Computed values

bare Ir(111), Cl atom (in BCl2; bonded to B) of reacted BCl3 (split into BCl2 (on Ir) and Cl (on Ir)), coverage 0.98 per nm² by PBEsol ΔSCF on r²SCAN+rVV10 geometries (remark: its lab check passed, but had no case like this; other products may be lower) => chlorine 2p3/2 electron binding energy below the Fermi level after calibration against a single experimental peak 199.18 eV
bare Pnma-NiSi(010) (shortest cell edge along b), Cl atom (bonded to Si of the surface) of reacted SiMe3Cl (split into C3H9Si (on Si) and Cl (on Si)), adsorbate coverage of 0.89 per nm² by RPBE ΔSCF on r²SCAN+rVV10 geometries (remark: its lab check passed, but had no case like this; the thin slab distorts; the surface is metastable, as it has a lower form; other products may be lower) => chlorine 2p3/2 electron binding energy below the Fermi level after calibration against a single experimental peak 198.68 eV
hydroxyl-terminated α-Al2O3(0001) at a bridging OH coverage of 15.3 nm⁻², Cl atom (bonded to Sn; accepting an H bond from O; one of 4 alike) of intact adsorbed SnCl4, adsorbate coverage of 0.73 per nm² by HSE06 ΔSCF on r²SCAN+rVV10 geometries (remark: its lab check passed, but had no case like this; a bond of the surface opens) => chlorine 2p3/2 ionisation energy referred to the adsorbate-free surface's vacuum level after calibration against a single measured line 203.43 eV
hydroxylated α-quartz SiO2(0001) (9.7 geminal OH/nm²), Cl atom (bonded to Ta; Cl-Ta 2.26 Å) of intact adsorbed TaCl5, adsorbate coverage of 0.70 per nm² by r²SCAN ΔSCF on r²SCAN+rVV10 geometries (remark: its lab check passed, but had no case like this) => chlorine 2p3/2 ionisation energy referred to the adsorbate-free surface's vacuum level after calibration against a single measured line 205.29 eV
Ru(0001) slab with an ordered (2×2) overlayer of O adatoms in threefold hcp positions (¼ monolayer), Cl atom (bonded to Si, and to Ru of the surface; Cl-Si 2.20 Å, Cl-surface Ru 2.56 Å) of intact adsorbed Si2Cl6, adsorbate coverage of 0.99 per nm² by r²SCAN ΔSCF on r²SCAN+rVV10 geometries (remark: its lab check passed, but had no case like this; at best metastable, as a reacted form is lower) => chlorine 2p3/2 electron binding energy below the Fermi level after calibration against a single experimental peak 199.04 eV
Si(100)-(2×1), with one F on each dimer atom, Cl atom (in CH3AlCl; bonded to Al) of reacted AlMe2Cl (split into CH3AlClF (with F from the slab, on F) and CH3 (on Si)), coverage 0.85 per nm² by r²SCAN ΔSCF on r²SCAN+rVV10 geometries (remark: its lab check passed, but had no case like this; other products may be lower) => chlorine 2p3/2 ionisation energy referred to the adsorbate-free surface's vacuum level after calibration against a single measured line 204.94 eV
a-InGaZnO4 functionalized with OH at 6.9 groups/nm², Cl atom (in AlClHO; bonded to Al) of the adsorbed product of the step O-AlMeCl* + H2O → O-AlCl(OH)* + CH4 (earlier: AlMe2Cl monomer binds at O-H and loses Me as CH4), adsorbate coverage of 0.86 per nm² by HSE06 ΔSCF on r²SCAN+rVV10 geometries (remark: its lab check passed, but had no case like this; one small patch, and a learned potential made the glass; the surface is metastable, as it has a lower form; the product may have lower forms) => chlorine 2p3/2 ionisation energy referred to the adsorbate-free surface's vacuum level after calibration against a single measured line 204.20 eV
gaseous aluminium trichloride dimer (Al2Cl6), Cl atom (bonded to 2 Al; one of 2 alike), free gas-phase molecule by RPBE ΔSCF on r²SCAN+rVV10 geometries (remark: its lab check passed, but lacked some of these elements) => Cl 2p3/2 core ionization energy (vacuum-level reference, calibrated using one measured peak) 207.35 eV, EB(Cl 2p3/2) − EB(Cl 2p3/2, Cl bonded to H in HCl gas) -0.04 eV